First-principles data

MnRhTiSe4 (space group Cm); r2SCAN (remark: metallic, and in good metals electrons carry most of the heat); bulk over shear modulus: 2.09; longitudinal sound speed: 4.22 km/s; transverse sound speed: 2.28 km/s; mean sound speed: 2.54 km/s; Debye temperature: 280 K; minimum lattice thermal conductivity: 0.67 W/(m K)